Calculated properties

formula, symmetry, system, theory, result, lab value
MgO4S, Pmn21, -, HSE06, net magnetic moment 0.00 μB/atom, -
Cl6K2Tc, Fm-3m, -, r²SCAN linear response, magnon bandwidth by linear response 9 meV; Curie-Weiss temperature by linear response -76 K; magnon speed by linear response 6.5 km/s, "Curie-Weiss temperature -87 K (face-centred cubic, K2PtCl6 type)"
As7Co3Na2Ni9, P-6, -, r²SCAN, calculated band gap 0.00 eV, -
cryolite-type F6Na3Ti, -, -, r²SCAN, density 3.05 g/cm³; energy above competing phases -17 meV/atom; cohesive energy 4.61 eV/atom, -
Ra2MnO4, Fmm2, -, r²SCAN+rVV10, formation energy -2.59 eV/atom, -
NaIrTe2, R-3m, -, r²SCAN, density 7.66 g/cm³; energy above competing phases 54 meV/atom, -
GeNi, P4/nmm, -, r²SCAN, formation energy -0.14 eV/atom, -
As2In4Se3, P3m1, -, r²SCAN+rVV10, volume 27.5 Å³/atom, -
O2Ti, Pbcn, start: r²SCAN, G0W0 from r²SCAN, least direct gap by G0W0 from r2SCAN 3.64 eV; excess of the least direct gap over the band gap by G0W0 from r2SCAN 0.00 eV, "O2Ti (anatase, I41/amd): smallest direct gap 3.5 eV"
F3Ni, P312, -, HSE06, volume 10.6 Å³/atom, -
Mn3Be2Al, P-3m1, -, r²SCAN, formation energy -0.13 eV/atom, -
BiMnO3, R3m, -, r²SCAN+U+rVV10, largest atomic moment 3.49 μB; magnetisation 0.74 T; size of the spin polarisation at Fermi level 100 %; lead of parallel spins over the best other order 39 meV per magnetic atom, "BiMnO3 (monoclinic perovskite, C2): ordered moment 3.2 μB (for Mn, 20 K, neutron powder diffraction); BiMnO3 (perovskite): saturation moment per atom 0.72 μB"
Cr3O8Rb, C2/m, -, r²SCAN, largest atomic moment 2.22 μB; magnetisation 0.00 T; lead of parallel spins over the best other order -13 meV per magnetic atom, -
Cs2Pb3S4, Ibam, -, PBE, density 4.84 g/cm³; energy above competing phases -6 meV/atom; cohesive energy 3.21 eV/atom, -
CoF6OV, P1, -, r²SCAN+rVV10, formation energy -2.55 eV/atom, -
BaMgPt, Pnma, -, PBE, bulk modulus 36 GPa, -